First-principles data

Crystal & Case & Method & Remark & Result \\
\hline
interstitial H atom beneath the Pd(111) surface & H in its lowest-energy position at depths up to 2.15 Å, 1.7 atoms nm⁻² & rev-vdW-DF2 & - & h_H above the clean-surface top atomic plane -0.58 Å; H–Pd NN distance 1.77 Å; H Bader charge -0.02 e \\
H in place of one Al atom in the top plane of the Al/Sc-terminated Al3Sc(111) surface & H sits at the side of the vacancy, whose formation is included & rev-vdW-DF2 & metastable, as the impurity lies lower away from the site & h_H above the clean-surface top atomic plane 0.96 Å; distance of H from the ideal lattice position 2.37 Å; H–Al NN distance 1.70 Å; H–Sc NN distance 2.03 Å; H Bader charge -0.75 e; maximum host-atom displacement 0.19 Å \\